* uncovered (111) face of rhodium, surface Rh atom (bonded to 9 Rh, and to N of the adsorbate; 0.3 Å above the adsorbate-free surface's top heavy atom; one of 2 alike) beside intact adsorbed Ta(NMe2)5, coverage 1.01 per nm²: r2SCAN+rVV10 (remark: at best metastable, as a reacted form is lower) shortest Rh–Rh bond length 2.66 Å, length of the longest rhodium–rhodium bond 2.85 Å, interatomic distance of the Rh-N bond (substrate to adsorbate) 2.17 Å